Simulation summary

r2SCAN run on NiCu (110) in C2/m, 9.5 Å thick film finished: N(E) within ~0.2 eV of E_F = 0.793 states/eV per atom, spin polarization around the Fermi energy = -56.63 %, max. atomic spin moment m_s = 0.818 μ_B
PBEsol run on α-molybdenum diboride (10-11) in P6/mmm, 4.1 Å thick film finished: N(E) within ~0.2 eV of E_F = 0.614 states/eV per atom
PBEsol run on CuZnAl4 in I422 finished: N(E) within ~0.2 eV of E_F = 0.276 states/eV per atom
PBE run on iron monosilicide, film, in (10-10) orientation,, thickness ~7 Å, Pb replacing the outermost Si atoms finished: N(E) within ~0.2 eV of E_F = 0.994 states/eV per atom, spin polarization around the Fermi energy = -33.17 %, max. atomic spin moment m_s = 1.829 μ_B
LDA run on TiCrP in P-62m finished: N(E) within ~0.2 eV of E_F = 0.548 states/eV per atom
WC run on elemental silver, film, in (001) orientation,, thickness ~10 Å, Au replacing the outermost Ag atoms finished: N(E) within ~0.2 eV of E_F = 0.276 states/eV per atom
PBEsol run on β-zirconium monosilicide (010) in Cmcm, 9.9 Å thick film finished: N(E) within ~0.2 eV of E_F = 0.923 states/eV per atom
revPBE run on ε-Ti2N in P42/mnm, (001) surface, 7.5 Å film finished: N(E) within ~0.2 eV of E_F = 0.935 states/eV per atom
PBE run on FeTi2S4 in C2/m, (001) surface, 10.1 Å film (remark: doubtful) finished: N(E) within ~0.2 eV of E_F = 0.507 states/eV per atom
PBE run on tungsten diphosphide in Cmc21 finished: N(E) within ~0.2 eV of E_F = 0.186 states/eV per atom
PBEsol run on ordered W0.5Mo0.5Si2 (010) in Cmmm, 3.9 Å thick film finished: N(E) within ~0.2 eV of E_F = 1.126 states/eV per atom
r2SCAN run on Sr2AuC (001) in Cmcm, 12.5 Å thick film finished: N(E) within ~0.2 eV of E_F = 0.804 states/eV per atom
PBEsol run on Ti2TaWN2 (110) in P4mm, 8.6 Å thick film finished: N(E) within ~0.2 eV of E_F = 0.529 states/eV per atom
WC run on NiAs-type PtSb (10-10) in P63/mmc, 3.7 Å thick film finished: N(E) within ~0.2 eV of E_F = 0.910 states/eV per atom
PBE run on ThCr2Si2-type BaPd2As2 (100), 6.7 Å thick film finished: N(E) within ~0.2 eV of E_F = 0.543 states/eV per atom
PBEsol run on Ba2CuO3 in Immm finished: N(E) within ~0.2 eV of E_F = 0.115 states/eV per atom